1. [Ru(C4H5O4)(OH)(H2O)4]⁺(aq), octahedral, doublet, ligand bound by 1 carboxyl O, protonated at carboxyl O; ligand, in any protonation state: succinate: ωB97M-V/SMD//B3LYP-D4 with no outer waters Ru–O(carboxy) WBI 0.40, Wiberg index W_Ru–OH 0.76, smallest WBI between Ru and a coordinated water molecule 0.28, highest Wiberg bond index (WBI) between Ru and a coordinated water molecule 0.39
2. [Ru(C3H6NO2)(H2O)4]2+ in water, octahedral, doublet, ligand bound by 1 amine N and 1 carboxyl O; ligand, in any protonation state: β-alaninate: ωB97M-V/SMD//B3LYP-D4 with no outer waters Ru–O(carboxy) WBI 0.56, Ru–N(amine) Wiberg bond index 0.50, smallest WBI between Ru and a coordinated water molecule 0.26, highest Wiberg bond index (WBI) between Ru and a coordinated water molecule 0.38
3. aqueous [Ru(C2H4NO2)2(H2O)2]⁺, octahedral, doublet, ligand bound by 2 amine N and 2 carboxyl O; ligand, in any protonation state: glycinate: ωB97M-V/SMD//B3LYP-D4 with no outer waters Ru–O(carboxy) WBI 0.52, Ru–N(amine) Wiberg bond index 0.39, Ru–OH₂ bond order (Wiberg) 0.31
4. aqueous [Ru(C7H5O2)(H2O)5]²⁺, octahedral, doublet, ligand bound by 1 carboxyl O; ligand, in any protonation state: benzoate: ωB97M-V/SMD//B3LYP-D4 with no outer waters Ru–O(carboxy) WBI 0.53, smallest WBI between Ru and a coordinated water molecule 0.32, highest Wiberg bond index (WBI) between Ru and a coordinated water molecule 0.40